First-principles data

r²SCAN run on rhombohedral NaYZn(SO4)3 [#161] finished: volume = 14 Å^3/atom
r2SCAN+U run on orthorhombic Mn2O3Br [#62] finished: volume = 14 Å^3/atom
r2SCAN+U run on cubic Mn2Pt2O7 [#227] finished: volume = 11 Å^3/atom
r²SCAN run on trigonal Cs3NdSb2O6 [#164] finished: volume = 23 Å^3/atom